With HSEsol, we obtain for MgPtNiIn in No. 216 a computed bandgap energy of 0.00 eV.
Calculations on Li$_{2}$InGaTe$_{4}$ in No. 121 with r²SCAN yield a formation energy of -0.76 eV per atom.
Calculations on manganese distannide (MnSn$_{2}$) in No. 140 (spins parallel) with GGA-PBEsol yield a net spin moment of 0.66 μB/atom.
With PET-OMAD-S (machine-learned potential), we obtain for Pt$_{4}$Al$_{5}$Ge in No. 65 a lowest Γ-point phonon frequency excluding acoustic modes (imaginary reported as negative) of -83.77 cm⁻¹.
Calculations on zinc selenate (ZnSeO$_{4}$) in No. 88 (+0.75% uniaxial strain along [100]) with HSE06+D3(BJ) yield a computed direct gap E$_{g}$,dir of 4.331 eV and a median optical transition energy of 11.34 eV.
Calculations on PtNb$_{2}$S$_{4}$Se$_{2}$ in No. 12 (-2.4% biaxial strain in the (010) plane) with rVV10 yield a volume per atom of 20.1 Å³ per atom.
With PET-OMat-S (machine-learned potential), we obtain for CrTa$_{4}$NbSi$_{6}$ in No. 10 a lowest Γ-point phonon frequency excluding acoustic modes (imaginary reported as negative) of -91.87 cm⁻¹.
Calculations on MnIr5 in Cmmm with PET-OMat-S (machine-learned potential) yield a bulk modulus of 240 GPa.
Calculations on MnSn$_{6}$ in No. 63 with r²SCAN yield a volume per atom of 25.5 Å³ per atom.
Calculations on Se$_{7}$O$_{6}$F$_{30}$ in No. 148 with r²SCAN yield an average ε$_{∞}$ of 2.387, a zero-frequency electronic refractive index (directional average) of 1.545 and a birefringence Δn (n$_{e}$ − n$_{o}$) of 0.015.
Calculations on LaPd$_{3}$B in No. 221 (on the lattice of YbPd3B) with EV93 yield a density of states within about 0.2 eV of the Fermi energy of 0.889 states/eV per atom.
Calculations on Co$_{6}$PtGe$_{4}$ in No. 156 (-3% biaxial strain in the (0001) plane) with GGA-PBEsol yield a density of states within about 0.4 eV of the Fermi energy of 1.069 states/eV per atom, a spin polarization near the Fermi level of -32.63 %, a largest local spin magnetic moment μ$_{spin}$ of 1.232 Bohr magnetons, a strain-induced change in total energy of 23.67 meV atom⁻¹ and a mean in-plane stress σ$_{∥}$ (positive = tensile) of -9.556 GPa.